Computed values

- orthorhombic Fe3CoNi8 (Cmmm, orthorhombic): PET-OMat-S (machine-learned potential) shear modulus (Hill average) 95.63 GPa, Young's modulus (Hill average) 241.7 GPa, Poisson's ratio (Hill average) 0.264, longitudinal speed of sound in a polycrystal 5.833 km/s, transverse speed of sound in a polycrystal 3.305 km/s, elastic Debye temperature 492.0 K
- rhombohedral Sc6CSb (R-3, rhombohedral): DFT-HSE06 computed band gap 0.00 eV
- trigonal Rh2Al3 (P-3m1, trigonal): RPA@r2SCAN formation energy -0.81 eV per atom
- tetragonal HfZr4C4P (I4/mmm, tetragonal): SevenNet-l3i5 (machine-learned potential) bulk modulus 203 GPa
- monoclinic Cd2TlAlCl4 (Cm, monoclinic): DFT-PBEsol formation energy -0.89 eV per atom
- rhombohedral CdIn4P4S (R3m, rhombohedral), (0001) biaxial strain, ε = +1%: PET-OMat-S (machine-learned potential) energy relative to the unstrained cell 1.867 meV/atom, mean in-plane stress, positive in tension 1.147 GPa
- K2ZrTaN6 (P4/mmm), P4/mmm order with 33% unlike pairs: HSEsol density of states within about 0.4 eV of the Fermi level 0.795 states/eV per atom
- orthorhombic Rb4KI5 (Immm, orthorhombic): DFT-HSE06 computed band gap 4.93 eV
- monoclinic Ni4In3Sn3 (P2/c, monoclinic): DFT-HSE06 computed band gap 0.00 eV
- rhombohedral La2ScAlO6 (R-3, rhombohedral): DFT-PBEsol median energy of the optical transitions 8.275 eV
- orthorhombic NbWMo4 (Cmmm, orthorhombic): DFT-HSE06 bulk modulus 279 GPa
- tetragonal Ni2SSe (P-4m2, tetragonal), using the Pt2SSe cell parameters: DFT-HSE06 (remark: doubtful) largest spin moment on one atom 0.006 μB